Calculated properties

adsorbate-free Ir(111), C atom (bonded to H, 2 C and Co, and to Ir of the surface) of intact adsorbed CoCp2, 0.98 nm⁻² coverage by r2SCAN on r2SCAN+rVV10 geometries (remark: partly dissociated, with a bond stretched by over 18%; may be in another magnetic state) → Bader charge of C (ground state) -0.18 e, Bader charge of C (with the core hole, counting its charge) -1.24 e, adsorbate's gain of Bader electrons with the core hole (which overstates the charge transfer) 0.81
hydrogenated amorphous silicon carbide (SiC:H) with 42% H (modelled as Si40C44H60), reaction Si-CH3 + H2S → Si-SH + CH4 of one molecule with one Si-CH3 bond, at one 1.85 Å bond picked for a low transition state, with the attacked Si bonded to 4 C, and the leaving C to 3 H and 1 Si at angles of 105°, 111° and 116° to the bond, at the transition state by r2SCAN+rVV10 (remark: the glass is a bond-switching model) → Bader charge of the attacked Si 2.70 e, Bader charge of the leaving C -0.42 e, Bader charge of the molecule's S -0.49 e, Bader charge of the transferred H 0.06 e
amorphous In-Ga-Zn oxide (In:Ga:Zn = 5:1:6), O atom (bonded to 1 In, 1 Ga and 1 Zn; 2.98 Å from the defect) at an O vacancy with one H 2.7 Å away (charge -1; as H on metal; the missing O was bonded to 2 In and 2 Zn; the metals nearest to the vacant site are In at 1.7 Å, Zn at 1.9 Å, In at 2.0 Å, Zn at 2.7 Å and Ga at 3.6 Å) by LAK on r2SCAN geometries (remark: such values missed their lab check; a learned potential made the glass; it may ionize in a larger cell; metals trap two of the electrons, and in HSE06 such forms are almost never as stable as charge +1) → quadrupole coupling C_Q of ¹⁷O 4.22 MHz
amorphous In-Zn-O with In:Zn = 1:1, O atom (bonded to 1 In and 2 Zn; 3.44 Å from the defect) at an O vacancy (charge 0; the missing O was bonded to 1 In and 3 Zn; nearest metals In at 1.5 Å, Zn at 1.9 Å, Zn at 2.2 Å, Zn at 2.9 Å and Zn at 3.3 Å) by r²SCAN (remark: such values missed their lab check; a learned potential made the glass) → quadrupole coupling C_Q of ¹⁷O 2.56 MHz, field-gradient asymmetry η 0.34
adsorbate-free CoSi2(111) cut to expose an intact Si-Co-Si sandwich layer, surface Si atom (bonded to 3 Co and Si, and to O of the adsorbate; 0.6 Å above the adsorbate-free surface's top heavy atom) beside intact adsorbed RuO4, 0.91 nm⁻² coverage by r2SCAN ΔSCF on r2SCAN+rVV10 geometries (remark: its lab check passed, but had no case like this; partly dissociated, with a bond stretched by over 18%; may be in another magnetic state; at best metastable, as a reacted form is lower; a bond of the surface opens) → core-level Si 2p3/2 binding energy (from the Fermi level, calibrated to one measured line) 98.70 eV, core-level Si 2p3/2 binding-energy shift (relative to the substrate's own line) -0.69 eV, initial-state part of the Si 2p3/2 shift (relative to the substrate's own line) -0.15 eV, final-state (screening) part of the Si 2p3/2 shift (relative to the substrate's own line) -0.54 eV
non-polar orthorhombic HfO2 (space group Pbcn) doped with 6.25 cat.% Eu and charge-balanced by oxygen vacancies on 1.56% of oxygen sites, fully relaxed, single Hf30Eu2O63 SQS by r²SCAN (remark: not checked against measurements) → energy relative to the polar Pca21 phase 46.0 meV per formula unit
amorphous Al2O3 on amorphous InGa3Zn2O8, O atom (bonded to 2 Al at 1.77 to 1.78 Å and 1 Ga at 1.83 Å; 2.4 Å from the defect's centre; 0.2 Å into the amorphous Al2O3 from the interface) at an O vacancy (charge 0; 1.9 Å into the amorphous Al2O3 from the interface) in a stack by HSE06 ΔSCF (remark: atoms' shifts narrowly missed their lab check; one small model of the interface) → core-level O 1s binding-energy shift (relative to the mean line inside the amorphous Al2O3 without the defect) 0.01 eV
cleavage of iodine from surface-bound AlI2, with AlI and I both staying adsorbed, on NiAl(100) terminated by aluminum by rev-vdW-DF2 → Al-I distance in the transition state (breaking bond) 2.92 Å, magnitude of the transition state's imaginary frequency (rigid slab) 9 cm-1, net Bader charge on the adsorbate in the transition state -0.86 e, zero-point correction to the forward barrier 0.01 eV
diamond cubic Si, Au-Bi pair (Au_Si–Bi_Si), net spin moment: 3 μB for charge +1, 2 μB for charge 0, metastable defect configuration for charge 0 by r²SCAN (remark: the spin is unsure; a lower electronic state was found; such values missed their lab check) → emission width at 0 K (electron capture at charge +1) 0.07 eV
2H-MoTe2 (P63/mmc) with a substitutional Re_Mo density of 2.6×10²⁰ cm⁻³ (2% of the Mo sublattice), no SOC, bulk layered, periodic neutral dopants at the undoped r2SCAN+rVV10 lattice constants, mm2 site by LAK on r2SCAN+rVV10 geometries (remark: not checked against measurements; another form is close in energy, and other methods may prefer it) → band velocity relative to the undoped band's (corrected for the array's band folding, conduction band, at the level that one electron per dopant would reach) 0.98, spectral weight kept by the unfolded band (conduction band, at the level that one electron per dopant would reach) 96 %, share of the band on Re (conduction band, at the level that one electron per dopant would reach) 1.7 %, share of the band on the replaced atom before doping (conduction band, at the level that one electron per dopant would reach) 1.5 %
hydroxylated α-Al2O3(0001), with 15.3 bridging OH per nm², reaction O-H* + (O)2GaMe* → (O)3Ga* + CH4 (later ligand exchange; following O-H* + GaMe3 → O-GaMe2* + CH4 and then O-H* + O-GaMe2* → (O)2GaMe* + CH4; the grafted Ga is bonded to two O and one OH of the surface), cell area 1.37 nm² by rev-vdW-DF2//r2SCAN+rVV10 (remark: r2SCAN+rVV10 missed its lab check on barriers) → activation barrier 1.57 eV, reverse barrier (from the adsorbed products) 1.22 eV
amorphous In-Ga-O with In:Ga = 1:1, In atom (bonded to 6 O; 2.90 Å from the defect) at an O vacancy with one H 2.4 Å away (charge -1; as H on metal; the missing O was bonded to 1 In and 2 Ga; the metals nearest to the vacant site are Ga at 1.3 Å, In at 1.9 Å, Ga at 2.2 Å, Ga at 3.6 Å and In at 3.6 Å) by r²SCAN (remark: such values missed their lab check, which had only other elements; a learned potential made the glass; metals trap two of the electrons, and in HSE06 such forms are almost never as stable as charge +1) → quadrupole coupling C_Q of ¹¹⁵In 192 MHz, field-gradient asymmetry η 0.69
paratellurite (TeO2), Gd at the Te position (Gd_Te) by DD-RSH-CAM (remark: the host's gap may be too wide; this method missed its lab check; 4f levels left out) → transition level above valence band (+3/+2) 0.55 eV, transition level below conduction band (+3/+2) 4.42 eV, transition level above valence band (+2/+1) 1.40 eV, transition level below conduction band (+2/+1) 3.57 eV, transition level above valence band (+1/-1) 1.44 eV, transition level below conduction band (+1/-1) 3.53 eV
α-cristobalite SiO2(101) with 4.9 single silanols per nm², Fe atom (in FeHO; bonded to O, and to 2 O of the surface) of the adsorbed product of the step O-Fe(C5H5)* + H2O → O-Fe(OH)* + CpH (earlier: FeCp2 binds at O-H and loses Cp as CpH), coverage 0.61 per nm² by r2SCAN on r2SCAN+rVV10 geometries (remark: the product may have lower forms) → Bader charge of Fe (ground state) 1.37 e, local spin moment of Fe (ground state) 3.49 μB
indium aluminum phosphide (InAlP2) (P-4m2), Mn at the In position (Mn_In) by HSE (remark: this method missed its lab check on levels) → zero phonon line (electron capture at charge 0) 1.83 eV, relaxation energy (electron capture at charge 0) 0.21 eV, mean phonon energy (electron capture at charge 0) 37 meV, lower bound on the Huang Rhys factor (electron capture at charge 0) 5.7, classical barrier to nonradiative capture (electron capture at charge 0) 3.13 eV, emission peak if radiative (electron capture at charge 0) 1.62 eV
amorphous In-Ga-O with In:Ga = 1:2, In atom (bonded to 5 O; to 6 O without the defect; 2.05 Å from the defect) at an O vacancy (charge +2; the missing O was bonded to 1 In and 2 Ga; nearest metals In at 2.1 Å, Ga at 2.2 Å, Ga at 2.4 Å, Ga at 3.0 Å and Ga at 3.7 Å) by LAK on r2SCAN geometries (remark: such values missed their lab check, which had only other elements; a learned potential made the glass; includes a lasting rearrangement of the glass) → quadrupole coupling C_Q of ¹¹⁵In 289 MHz
Co-Al compound CoAl (Pm-3m), antisite disorder, S = 0.91 on a scale from 0 (random) to 1 (ordered), ferromagnetic start, static atoms, directional average, majority and minority spin currents in parallel by PBEsol + Kubo-Greenwood (remark: not checked against measurements; spin mixing could raise it; from only two cells; a cell was relaxed with other moments than it ended with) → residual resistivity 114 μΩ cm
amorphous In-Zn-O with In:Zn = 5:1, In atom (bonded to 6 O; 3.75 Å from the defect) at an O vacancy holding one H (charge -1; as H on metal; the missing O was bonded to 3 In; nearest metals In at 1.7 Å, In at 1.9 Å, In at 2.3 Å, Zn at 3.0 Å and In at 3.8 Å) by LAK on r2SCAN geometries (remark: such values missed their lab check, which had only other elements; a learned potential made the glass; it may ionize in a larger cell; metals trap two of the electrons, and in HSE06 such forms are almost never as stable as charge +1) → quadrupole coupling C_Q of ¹¹⁵In 196 MHz
the aqueous cleavage of the Si-Ge bond of Si(OH)2-Ge on an edge of a ten-atom cage cut from silicon and capped with H, as on a (100) face, with Si elsewhere (a cluster model of SiGe) by HF2⁻, 3 further explicit waters, etchant at 1 mol/L, associative path by r2SCAN-D4/SMD//B3LYP-D4 (remark: this method missed its lab check) → Gibbs energy of the reactant complex relative to the separated reactants (25 °C) 4.6 kJ/mol, Gibbs energy of the first transition state relative to the separated reactants (Si-F forms, 25 °C) 33.6 kJ/mol, Gibbs energy of the first intermediate relative to the separated reactants (adduct, 25 °C) 11.7 kJ/mol, Gibbs energy of the second transition state relative to the separated reactants (Si-Ge breaks, 25 °C) 17.5 kJ/mol, Gibbs energy of the second intermediate relative to the separated reactants (with the bond broken and a new group on the center, 25 °C) -6.6 kJ/mol, Gibbs energy of the third transition state relative to the separated reactants (H transfer, 25 °C) -1.3 kJ/mol
Mg3CdTe4 (P-43m), Re on Cd's site, an ordered alloy by DD-RSH-CAM → emission width at 300 K (electron capture at charge +1) 0.37 eV
gaseous CHF2CF2, name: 1,1,2,2-tetrafluoroethyl radical by G0W0@ωB97X-D3(BJ)//ωB97X-D3(BJ) (remark: not checked against measurements) → binding energy of occupied level 13 (counted from the highest, with levels of like energy grouped) 22.8 eV, binding energy of occupied level 14 (counted from the highest, with levels of like energy grouped) 25.8 eV, binding energy of occupied level 15 (counted from the highest, with levels of like energy grouped) 38.2 eV, binding energy of occupied level 16 (counted from the highest, with levels of like energy grouped) 39.1 eV, binding energy of occupied level 17 (counted from the highest, with levels of like energy grouped) 40.1 eV, binding energy of occupied level 18 (counted from the highest, with levels of like energy grouped) 40.8 eV
Nb(110) with a terrace F coverage of 3.3 nm⁻², etch step *NbF + *F → NbF2(g) (the Nb is an adatom, and takes F from the terrace), 1.23 nm² supercell by r2SCAN+rVV10 (remark: not checked against measurements; a higher saddle may lie on the way) → activation barrier 0.35 eV, reverse barrier (from the adsorbed products) 0.69 eV
amorphous InGaZnO4, In atom (bonded to 6 O; 3.53 Å from the defect) at an O vacancy with one H 3.5 Å away (charge -1; as H on metal; the missing O was bonded to 3 In and 1 Ga; the metals nearest to the vacant site are In at 1.6 Å, In at 1.8 Å, In at 2.2 Å, Zn at 3.5 Å and Ga at 3.6 Å) by r²SCAN (remark: not checked against measurements; a learned potential made the glass; metals trap two of the electrons, and in HSE06 such forms are almost never as stable as charge +1; without the cell's charged background, about 0.2 eV higher per unit of positive charge; with the core hole its sign may differ) → initial-state In 1s binding-energy shift (relative to its element's mean in the defect-free film) -0.11 eV, initial-state In 1s binding-energy shift (relative to the same atom without the defect) 0.07 eV
H-covered Ge(110) with one adatom bound to each topmost Ge, etch step (*Ge)(*GeH)2GeH + H2(g) → (*GeH)2GeH2 + *GeH (H2 breaking the Ge-Ge back bond), cell area 1.36 nm² by transition-state theory on r2SCAN+rVV10 (remark: this method missed its lab check on barriers) → log10 of the rate of crossing the barrier in s⁻¹ (from the gas at 1 Torr, per free site, 25 °C) -38.6, log10 of the rate of crossing the barrier in s⁻¹ (from the gas at 1 Torr, per free site, 250 °C) -19.9, log10 of the rate of crossing the barrier in s⁻¹ (from the gas at 1 Torr, per free site, 600 °C) -9.9